Calculated properties

[DFT-PBE] LaMnOsO6 (#149): magnetisation μ0M in PBE = 0.00 T